Computed values

Calculations on C8H7ClN2 (space group C2/c) with r2SCAN+rVV10 yield an electrons per atom (filled shells, C 2p) of 2.7, a band centre from the valence band top (filled shells, C 2p) of -5.19 eV, an electrons per atom (filled shells, H 1s) of 0.7, a band centre from the valence band top (filled shells, H 1s) of -5.93 eV, an electrons per atom (filled shells, N 2p) of 3.3 and a band centre from the valence band top (filled shells, N 2p) of -4.37 eV.

Calculations on Ga2Sr3 (space group C2/c) with DFT (r2SCAN) yield an electrons per atom (filled shells, Ga 4s) of 1.5, a band centre from the Fermi level (filled shells, Ga 4s) of -5.71 eV, an electrons per atom (filled shells, Ga 4p) of 3.1 and a band centre from the Fermi level (filled shells, Ga 4p) of -1.17 eV.

Calculations on AlGeNi4 (space group Pmc21) with DFT (r2SCAN) yield an electrons per atom (filled shells, Ge 4p) of 3.1 and a band centre from the Fermi level (filled shells, Ge 4p) of -4.82 eV.

With DFT (r2SCAN), we obtain for GaGe2NiY (space group Cmmm) an electrons per atom (filled shells, Y 4d) of 2.1, a band centre from the Fermi level (filled shells, Y 4d) of -2.66 eV, an electrons per atom (filled shells, Ni 3d) of 8.9, a band centre from the Fermi level (filled shells, Ni 3d) of -2.17 eV, an electrons per atom (filled shells, Ga 4s) of 1.1 and a band centre from the Fermi level (filled shells, Ga 4s) of -6.29 eV.

With DFT (r2SCAN), we obtain for B3Cu2Ir4 (space group Amm2) an electrons per atom (filled shells, Ir 5d) of 7.9, a band centre from the Fermi level (filled shells, Ir 5d) of -3.90 eV, an electrons per atom (filled shells, Cu 3d) of 9.8, a band centre from the Fermi level (filled shells, Cu 3d) of -2.73 eV, an electrons per atom (filled shells, B 2p) of 2.5 and a band centre from the Fermi level (filled shells, B 2p) of -5.40 eV.

With r2SCAN+U+rVV10, we obtain for CdCl9Mn2Rb3 (space group P-3m1) an electrons per atom (filled shells, Cl 3p) of 5.7 and a band centre from the valence band top (filled shells, Cl 3p) of -1.89 eV.

Calculations on BCaPd2Pt (space group P4mm) with DFT (r2SCAN) yield an electrons per atom (filled shells, Pd 4d) of 9.3, a band centre from the Fermi level (filled shells, Pd 4d) of -3.18 eV, an electrons per atom (filled shells, Pt 5d) of 9.1, a band centre from the Fermi level (filled shells, Pt 5d) of -3.33 eV, an electrons per atom (filled shells, B 2p) of 2.5 and a band centre from the Fermi level (filled shells, B 2p) of -4.08 eV.

With DFT (r2SCAN), we obtain for Ba6Au5Sb (space group Immm) an electrons per atom (filled shells, Ba 5p) of 6.0, a band centre from the Fermi level (filled shells, Ba 5p) of -14.32 eV, an electrons per atom (filled shells, Au 5d) of 9.9, a band centre from the Fermi level (filled shells, Au 5d) of -4.45 eV, an electrons per atom (filled shells, Sb 5s) of 1.8 and a band centre from the Fermi level (filled shells, Sb 5s) of -8.75 eV.